At the DFT (r2SCAN) level, a neutral Sc interstitial in AcScTeO6 (P312) (27-atom cell) shows a largest host-atom relaxation distance of 0.626 Å.

According to DFT (r2SCAN), the neutral point defect Ga(i) in In7GaAs7Sb (Cm, #8) (32-atom cell) has a largest host-atom relaxation distance of 0.129 Å.

According to DFT (r2SCAN), the neutral point defect Au(i) in CoAuIn3 (P3m1, #156) (30-atom cell) has a largest host-atom relaxation distance of 0.652 Å.

At the DFT (r2SCAN) level, the neutral point defect H(i) in ordered CdS0.2Te0.8 (Cm, #8) (30-atom cell) shows a largest host-atom relaxation distance of 0.657 Å.

According to DFT (r2SCAN), the neutral point defect N(i) in Sr10Si10O (C2/m, #12) (42-atom cell) has a largest host-atom relaxation distance of 0.223 Å.

At the DFT (r2SCAN) level, the neutral point defect In(i) in Y4Ni2InSn4 (P-1, #2) (33-atom cell) shows a largest host-atom relaxation distance of 1.430 Å.

According to DFT (r2SCAN), a neutral O interstitial in Ca6Al2O (C2/m) (36-atom cell) has a largest host-atom relaxation distance of 0.165 Å.

At the DFT (r2SCAN) level, the neutral point defect Li(i) in FrCu3S2 (P-3m1, #164) (36-atom cell) shows a largest host-atom relaxation distance of 0.392 Å.

According to DFT (r2SCAN), the neutral point defect N(i) in CaLaN4 (C2, #5) (24-atom cell) has a largest host-atom relaxation distance of 0.329 Å.

According to DFT (r2SCAN), the neutral point defect C(i) in TiCu6Al6 (C2/m, #12) (26-atom cell) has a largest host-atom relaxation distance of 0.429 Å.

According to DFT (r2SCAN), the neutral point defect He(i) in Bi2O3 (Pbcn, #60) (40-atom cell) has a largest host-atom relaxation distance of 0.088 Å.

At the DFT (r2SCAN) level, the neutral point defect C(i) in CoNi2Sb (P4/mmm, #123) (32-atom cell) shows a largest host-atom relaxation distance of 0.062 Å.

At the DFT (r2SCAN) level, the neutral point defect v(Nb) (site 3 of 5) in Nb11W (Immm, #71) (36-atom cell) shows a largest host-atom relaxation distance of 0.207 Å.

According to DFT (r2SCAN), the neutral point defect La(i) in NaLa2TlTe4 (P2/m, #10) (32-atom cell) has a largest host-atom relaxation distance of 3.100 Å.

At the DFT (r2SCAN) level, a neutral Te-on-S antisite in CaScCuS2Te (Cmcm) (36-atom cell) shows a largest host-atom relaxation distance of 0.261 Å.

According to DFT (r2SCAN), a neutral C interstitial in TaSi2 (P3212) (27-atom cell) has a largest host-atom relaxation distance of 0.330 Å.

According to DFT (r2SCAN), a neutral Si vacancy (next to 2 Ge and 2 Si) in Si3Ge2Sn (I-4m2) (30-atom cell) has a largest host-atom relaxation distance of 2.349 Å.

According to DFT (r2SCAN), the neutral point defect Bi(Sn) in In9Sn2Bi (P4/mmm, #123) (24-atom cell) (remark: doubtful: the cells may differ in a second way, such as a distortion that only some of them made, so their differences needn't come from the stated change) has a largest host-atom relaxation distance of 0.433 Å.

At the hybrid DFT (HSE06) level, the neutral point defect H(i) in RbBeF3 (P212121, #19) (40-atom cell) shows a largest host-atom relaxation distance of 0.115 Å.

According to DFT (r2SCAN), the neutral point defect H(i) in CaAu2 (Imma, #74) (24-atom cell) has a largest host-atom relaxation distance of 0.203 Å.

According to DFT (r2SCAN), the neutral point defect Ca(i) in Ca3Mg8La (R3m, #160) (48-atom cell) has a largest host-atom relaxation distance of 0.970 Å.

At the DFT (r2SCAN) level, the neutral point defect Al(Ni) in Ru2CoNi2Al5 (P4/mmm, #123) (40-atom cell) shows a largest host-atom relaxation distance of 0.118 Å.

According to DFT (r2SCAN), a neutral O vacancy in LaIr2O6 (P-31m) (27-atom cell) has a largest host-atom relaxation distance of 0.178 Å.

According to DFT (r2SCAN), the neutral point defect Si(i) in Y8Si3PTe4 (R-3m, #166) (32-atom cell) has a largest host-atom relaxation distance of 0.453 Å.